DFT results

Ga on As's site next to O on As's site in zinc-blende GaAs in F-43m (charge 0, spin 1/2, about C1 symmetry, nucleus: As with 4 Ga at 2.45 to 2.50 Å, 4.04 Å from the atom with the most spin) was studied in r²SCAN on HSE06 geometries, where its ⁷⁵As nuclear quadrupole coupling constant equals 17.6 MHz and its spin density integrated over the atom's Voronoi cell equals 0.061 electrons.